DFT results

Formula & Case & Functional & Remark & Migration energy of the Ta interstitial or interstitialcy along [010] [eV] & Migration energy of the Ta interstitial or interstitialcy along [-100] [eV] \\
\hline
Ta diffusion along the coincidence interface of Mo(001) with TiN(001) & domain-matched at 8:9 surface unit cells, 45° twist, TiN carrying strains of -0.7% and -0.7% & DFT (r2SCAN) & this method missed its lab check; an idealized interface; may depend on the cell's width & 1.78 & 1.78 \\